hybrid DFT (HSE06) predicts that interstitial Ag in B-Ta2O5 [C2/c] (remark: a lower state may be missing; this method missed its lab check on levels) has a 0–0 transition energy for electron capture starting from charge state +2 of 3.52 eV, a Franck–Condon shift for electron capture at charge +2 of 1.34 eV, a ⟨ħω⟩ (e⁻ capture, initial q = +2) of 56 meV, a classical NMP barrier (e⁻ capture, initial charge state +2) of 0.88 eV, a luminescence peak if a centre of charge +2 captures an electron radiatively of 2.17 eV and an emission bandwidth at room temperature for electron capture by a center of charge +2 of 0.73 eV.
r²SCAN with HSE06 band edges + a polaron self-interaction correction predicts that Mg incorporated on the In sublattice (Mg_In) in ordered In0.125Al0.875N [No. 8] (chemically ordered alloy) (remark: this method missed its lab check on levels) has a 0–0 transition energy for electron capture starting from charge state 0 of 3.52 eV, a Franck–Condon shift for electron capture at charge 0 of 0.65 eV, a ⟨ħω⟩ (e⁻ capture, initial q = 0) of 74 meV, a lower bound on the Huang–Rhys factor S for electron capture in charge state 0 of 8.9, a classical NMP barrier (e⁻ capture, initial charge state 0) of 3.13 eV and an emission bandwidth at room temperature for electron capture by a center of charge 0 of 0.55 eV.
DD-RSH-CAM gives As incorporated on the N sublattice (As_N) in ordered Sc0.125Al0.875N [No. 8] (atomically ordered alloy, substitution at the 2a Wyckoff site, 4 neighbouring Al atoms, average site–Al distance 1.94 Å) a 0–0 transition energy for electron capture starting from charge state +1 of 4.17 eV, a Franck–Condon shift for electron capture at charge +1 of 0.83 eV, a ⟨ħω⟩ (e⁻ capture, initial q = +1) of 63 meV, a lower bound on the Huang–Rhys factor S for electron capture in charge state +1 of 13.2, a classical NMP barrier (e⁻ capture, initial charge state +1) of 3.36 eV and a luminescence peak if a centre of charge +1 captures an electron radiatively of 3.34 eV.
r²SCAN with HSE06 band edges gives Sb incorporated on the Al sublattice (Sb_Al) in AlAs (aluminum arsenide) a 0–0 transition energy for electron capture starting from charge state +2 of 1.20 eV, a Franck–Condon shift for electron capture at charge +2 of 0.25 eV, a ⟨ħω⟩ (e⁻ capture, initial q = +2) of 33 meV, a lower bound on the Huang–Rhys factor S for electron capture in charge state +2 of 7.5, a classical NMP barrier (e⁻ capture, initial charge state +2) of 0.91 eV and an emission bandwidth at room temperature for electron capture by a center of charge +2 of 0.28 eV.
DD-RSH-CAM predicts that Ni incorporated on the Si sublattice (Ni_Si) in sinoite (disilicon dinitride oxide) (remark: this method missed its lab check on levels) has a zero-phonon line for hole capture in charge state -2 of 4.10 eV, a Franck–Condon relaxation energy on hole trapping by the -2 charge state of 1.11 eV, a mean energy of the phonons coupled to hole capture by a centre of charge -2 of 100 meV, a lower limit of the Huang-Rhys parameter for hole capture at q = -2 of 11.1, a classical hole capture barrier (q = -2) of 2.03 eV and a peak emission energy E_em for hole capture at charge -2 (if radiative) of 3.00 eV.
r²SCAN with HSE06 band edges + a polaron self-interaction correction gives a Fe interstitial (Fe_i) in 3C-silicon carbide [No. 216] (remark: a lower state may be missing; a charge may not be stable) a zero-phonon line for hole capture in charge state +1 of 1.41 eV, a Franck–Condon relaxation energy on hole trapping by the +1 charge state of 0.26 eV, a mean energy of the phonons coupled to hole capture by a centre of charge +1 of 92 meV, a lower limit of the Huang-Rhys parameter for hole capture at q = +1 of 2.8, a classical hole capture barrier (q = +1) of 1.27 eV and a photoluminescence linewidth at room temperature for recombination of a valence-band hole with the defect in charge state +1 of 0.38 eV.
r²SCAN with HSE06 band edges + a polaron self-interaction correction predicts that Ta on Ga's site in wurtzite GaN [P63mc] has a zero-phonon line for hole capture in charge state +1 of 2.81 eV, a Franck–Condon relaxation energy on hole trapping by the +1 charge state of 0.55 eV, a mean energy of the phonons coupled to hole capture by a centre of charge +1 of 81 meV, a lower limit of the Huang-Rhys parameter for hole capture at q = +1 of 6.8, a classical hole capture barrier (q = +1) of 2.31 eV and a photoluminescence linewidth at room temperature for recombination of a valence-band hole with the defect in charge state +1 of 0.52 eV.
DD-RSH-CAM gives Cd on Sn's site in rutile SnO2 [P42/mnm] (remark: a charge may not be stable) a 0–0 transition energy for electron capture starting from charge state -1 of 2.23 eV, a Franck–Condon shift for electron capture at charge -1 of 0.71 eV, a ⟨ħω⟩ (e⁻ capture, initial q = -1) of 67 meV, a lower bound on the Huang–Rhys factor S for electron capture in charge state -1 of 10.6, a classical NMP barrier (e⁻ capture, initial charge state -1) of 0.82 eV and a luminescence peak if a centre of charge -1 captures an electron radiatively of 1.52 eV.
r²SCAN with HSE06 band edges + a polaron self-interaction correction gives an Al interstitial (Al_i) in ordered Hf0.5Zr0.5O2 [No. 4] (chemically ordered alloy) (remark: a lower state may be missing; a charge may not be stable) a zero-phonon line for hole capture in charge state +2 of 4.45 eV, a Franck–Condon relaxation energy on hole trapping by the +2 charge state of 1.08 eV, a mean energy of the phonons coupled to hole capture by a centre of charge +2 of 61 meV, a lower limit of the Huang-Rhys parameter for hole capture at q = +2 of 17.8, a classical hole capture barrier (q = +2) of 2.64 eV and a photoluminescence linewidth at room temperature for recombination of a valence-band hole with the defect in charge state +2 of 0.66 eV.
hybrid DFT (HSE06) predicts that Sn incorporated on the Mo sublattice (Sn_Mo) in 2H-molybdenum disulfide [No. 194] has a zero-phonon line for hole capture in charge state -2 of 0.95 eV, a Franck–Condon relaxation energy on hole trapping by the -2 charge state of 0.05 eV, a peak emission energy E_em for hole capture at charge -2 (if radiative) of 0.90 eV and a photoluminescence linewidth at room temperature for recombination of a valence-band hole with the defect in charge state -2 of 0.12 eV.
r²SCAN with HSE06 band edges gives Au incorporated on the Ga sublattice (Au_Ga) in α-gallium oxide [No. 167] a zero-phonon line for hole capture in charge state 0 of 2.46 eV, a Franck–Condon relaxation energy on hole trapping by the 0 charge state of 1.02 eV, a mean energy of the phonons coupled to hole capture by a centre of charge 0 of 52 meV, a lower limit of the Huang-Rhys parameter for hole capture at q = 0 of 19.7, a classical hole capture barrier (q = 0) of 0.51 eV and a photoluminescence linewidth at room temperature for recombination of a valence-band hole with the defect in charge state 0 of 0.62 eV.
DD-RSH-CAM predicts that a F interstitial (F_i) in low quartz (silica) (remark: a lower state may be missing; this method missed its lab check on levels) has a 0–0 transition energy for electron capture starting from charge state 0 of 6.49 eV, a Franck–Condon shift for electron capture at charge 0 of 2.52 eV, a ⟨ħω⟩ (e⁻ capture, initial q = 0) of 75 meV, a classical NMP barrier (e⁻ capture, initial charge state 0) of 1.56 eV, a luminescence peak if a centre of charge 0 captures an electron radiatively of 3.96 eV and an emission bandwidth at room temperature for electron capture by a center of charge 0 of 1.08 eV.
DD-RSH-CAM predicts that a Ru interstitial (Ru_i) in ferroelectric lithium tantalate (remark: a lower state may be missing; this method missed its lab check on levels) has a zero-phonon line for hole capture in charge state +2 of 3.62 eV, a Franck–Condon relaxation energy on hole trapping by the +2 charge state of 1.21 eV, a mean energy of the phonons coupled to hole capture by a centre of charge +2 of 71 meV, a lower limit of the Huang-Rhys parameter for hole capture at q = +2 of 17.0, a classical hole capture barrier (q = +2) of 1.20 eV and a peak emission energy E_em for hole capture at charge +2 (if radiative) of 2.41 eV.
r²SCAN with HSE06 band edges predicts that In incorporated on the Pb sublattice (In_Pb) in tetragonal lead titanate [No. 99] (remark: this method missed its lab check on levels) has a zero-phonon line for hole capture in charge state -1 of 1.94 eV, a Franck–Condon relaxation energy on hole trapping by the -1 charge state of 1.07 eV, a mean energy of the phonons coupled to hole capture by a centre of charge -1 of 35 meV, a lower limit of the Huang-Rhys parameter for hole capture at q = -1 of 30.4, a classical hole capture barrier (q = -1) of 0.18 eV and a photoluminescence linewidth at room temperature for recombination of a valence-band hole with the defect in charge state -1 of 0.59 eV.
DD-RSH-CAM gives a Ru interstitial (Ru_i) in Ta3N5 (tantalum(V) nitride) [No. 63] (remark: a lower state may be missing; this method missed its lab check on levels) a zero-phonon line for hole capture in charge state +1 of 1.30 eV and a Franck–Condon relaxation energy on hole trapping by the +1 charge state of 0.94 eV.
hybrid DFT (HSE06) predicts that Fe incorporated on the W sublattice (Fe_W) in 2H-tungsten diselenide [No. 194] (remark: this method missed its lab check on levels) has a 0–0 transition energy for electron capture starting from charge state 0 of 0.87 eV, a Franck–Condon shift for electron capture at charge 0 of 0.08 eV, a luminescence peak if a centre of charge 0 captures an electron radiatively of 0.79 eV and an emission bandwidth at room temperature for electron capture by a center of charge 0 of 0.15 eV.
DD-RSH-CAM gives interstitial Cr in C [Fd-3m] (remark: a lower state may be missing; this method missed its lab check on levels) a zero-phonon line for hole capture in charge state -1 of 3.85 eV, a Franck–Condon relaxation energy on hole trapping by the -1 charge state of 0.16 eV, a mean energy of the phonons coupled to hole capture by a centre of charge -1 of 94 meV, a classical hole capture barrier (q = -1) of 21.34 eV, a peak emission energy E_em for hole capture at charge -1 (if radiative) of 3.69 eV and a photoluminescence linewidth at room temperature for recombination of a valence-band hole with the defect in charge state -1 of 0.30 eV.
DD-RSH-CAM gives a Ti interstitial (Ti_i) in rhombohedral lithium niobate [No. 161] (remark: a lower state may be missing; the guest may have taken a host atom's site; this method missed its lab check on levels) a zero-phonon line for hole capture in charge state +3 of 4.12 eV, a Franck–Condon relaxation energy on hole trapping by the +3 charge state of 1.43 eV, a mean energy of the phonons coupled to hole capture by a centre of charge +3 of 77 meV, a lower limit of the Huang-Rhys parameter for hole capture at q = +3 of 18.7, a classical hole capture barrier (q = +3) of 1.26 eV and a peak emission energy E_em for hole capture at charge +3 (if radiative) of 2.69 eV.
hybrid DFT (HSE06) gives Sb incorporated on the Se sublattice (Sb_Se) in ordered ZnSe0.25S0.75 [No. 215] (chemically ordered alloy) (remark: not checked against measurements) a 0–0 transition energy for electron capture starting from charge state 0 of 1.70 eV, a Franck–Condon shift for electron capture at charge 0 of 0.47 eV, a ⟨ħω⟩ (e⁻ capture, initial q = 0) of 28 meV, a lower bound on the Huang–Rhys factor S for electron capture in charge state 0 of 17.0, a classical NMP barrier (e⁻ capture, initial charge state 0) of 0.80 eV and a luminescence peak if a centre of charge 0 captures an electron radiatively of 1.23 eV.
DD-RSH-CAM predicts that a Ta interstitial (Ta_i) in Si (silicon) (remark: a lower state may be missing; a charge may not be stable; this method missed its lab check on levels) has a 0–0 transition energy for electron capture starting from charge state +1 of 0.58 eV, a Franck–Condon shift for electron capture at charge +1 of 0.12 eV, a ⟨ħω⟩ (e⁻ capture, initial q = +1) of 32 meV, a lower bound on the Huang–Rhys factor S for electron capture in charge state +1 of 3.7, a classical NMP barrier (e⁻ capture, initial charge state +1) of 0.45 eV and a luminescence peak if a centre of charge +1 captures an electron radiatively of 0.46 eV.
r²SCAN+rVV10 with HSE06 band edges predicts that In on Mo's site in 2H-MoSe2 [P63/mmc] (remark: this method missed its lab check on levels) has a 0–0 transition energy for electron capture starting from charge state 0 of 0.87 eV, a Franck–Condon shift for electron capture at charge 0 of 0.06 eV and an emission bandwidth at room temperature for electron capture by a center of charge 0 of 0.13 eV.
r²SCAN with HSE06 band edges + a polaron self-interaction correction gives Gd on Zr's site in ZrO2 [Pca21] (remark: a charge may not be stable; this method missed its lab check on levels) a 0–0 transition energy for electron capture starting from charge state 0 of 4.77 eV, a Franck–Condon shift for electron capture at charge 0 of 1.08 eV, a ⟨ħω⟩ (e⁻ capture, initial q = 0) of 55 meV, a lower bound on the Huang–Rhys factor S for electron capture in charge state 0 of 19.6, a classical NMP barrier (e⁻ capture, initial charge state 0) of 3.16 eV and an emission bandwidth at room temperature for electron capture by a center of charge 0 of 0.65 eV.
DD-RSH-CAM gives Ge incorporated on the Ba sublattice (Ge_Ba) in tetragonal barium titanate [No. 99] (remark: the perfect host is probably unstable at 0 K; a charge may not be stable) a zero-phonon line for hole capture in charge state +1 of 2.42 eV, a Franck–Condon relaxation energy on hole trapping by the +1 charge state of 1.43 eV, a mean energy of the phonons coupled to hole capture by a centre of charge +1 of 53 meV, a lower limit of the Huang-Rhys parameter for hole capture at q = +1 of 27.2, a classical hole capture barrier (q = +1) of 0.17 eV and a peak emission energy E_em for hole capture at charge +1 (if radiative) of 0.99 eV.
hybrid DFT (HSE06) gives Ag incorporated on the Sn sublattice (Ag_Sn) in inverse spinel zinc orthostannate [No. 91] a 0–0 transition energy for electron capture starting from charge state 0 of 1.72 eV, a Franck–Condon shift for electron capture at charge 0 of 1.09 eV, a ⟨ħω⟩ (e⁻ capture, initial q = 0) of 67 meV, a lower bound on the Huang–Rhys factor S for electron capture in charge state 0 of 16.2 and a classical NMP barrier (e⁻ capture, initial charge state 0) of 0.09 eV.